amorphous InGaZnO4, O atom (bonded to 4 In; 2.92 Å from the defect) at an O vacancy holding two H (charge 0; as two H on metals; the missing O was bonded to 3 In and 1 Zn; nearest metals In at 2.1 Å, In at 2.3 Å, Zn at 2.3 Å, In at 2.4 Å and Zn at 2.9 Å) / r2SCAN (remark: not checked against measurements; a learned potential made the glass; includes a lasting rearrangement of the glass; with the core hole its sign may differ) / initial-state O 1s binding energy relative to the average for oxygen in the defect-free film: -0.17 eV / O 1s binding energy shift without final-state effects, relative to the same atom in the absence of the defect: 0.19 eV